Computed values

crystal; system; method; remark; result
a-HfO₂ with a surface OH coverage of 6.7 per nm²; "reaction O-[C4H12NSi]* + Hf(NEtMe)4 → O-Hf(NEtMe)3* + [C4H12NSi]NEtMe (Hf(NEtMe)4 = tetrakis(ethylmethylamido)hafnium) at a full inhibitor layer of bis(dimethylamino)dimethylsilane (bound by SiMe2(NMe2)2 + H* → SiC4H12N* + C2H7N; 1.7 per nm²), 10 Pa gas pressure, 1.19 nm² cell"; transition-state theory on optB88-vdW//r²SCAN+rVV10; "not checked against measurements; a higher saddle may lie on the way; from a constrained structure, not a true saddle; one patch of a glass that a learned potential made; other bonds change too; the true top may be higher; with estimated vibrations"; log10 of the rate constant of the reaction from the adsorbed state in s⁻¹ (250 °C) -7.2
clean TiN(100) surface; "dicarbonyl(cyclopentadienyl)(ethyl)ruthenium adsorbed on a full inhibitor layer of butanethiol (bound by BuSH → C4H9S* + ½ H2; 5.6 per nm²), 10 Pa gas pressure, 1.78 nm² cell"; transition-state theory on r²SCAN+rVV10; "not checked against measurements; its electronic state is in doubt; the reference layer relaxed to a lower form; with estimated vibrations"; log10 of the equilibrium fractional coverage by the intact molecule, ignoring reactions (250 °C) -11.2
Ru(0001), with a quarter layer of O in hcp hollows (2×2); "HfCl4 adsorbed on a full inhibitor layer of butanethiol (bound by BuSH → C4H9S* + ½ H2; 5.7 per nm²), 1.76 nm² cell, gas at 10 Pa"; transition-state theory on r²SCAN+rVV10; "not checked against measurements; with estimated vibrations"; log10 of the equilibrium fractional coverage by the intact molecule, ignoring reactions (250 °C) -10.0
a-SiO₂ with a surface OH coverage of 4.1 per nm²; "reaction O-[C3H9Si]* + Si(NCO)4 → O-Si(NCO)3* + [C3H9Si]NCO at a full inhibitor layer of (dimethylamino)trimethylsilane (bound by SiMe3(NMe2) + H* → SiC3H9* + C2H7N; 2.8 per nm²), less one molecule per cell,, 1.45 nm² of surface per supercell"; optB88-vdW//r²SCAN+rVV10; "not checked against measurements; one patch of a glass that a learned potential made; the slab has a lower form"; "transition-state energy (relative to the separated reactants) 1.42 eV; activation barrier (from the adsorbed state) 2.52 eV; reaction energy (from the separated reactants to the adsorbed products) -0.67 eV; reaction energy (from the separated reactants to the separated products) -0.06 eV"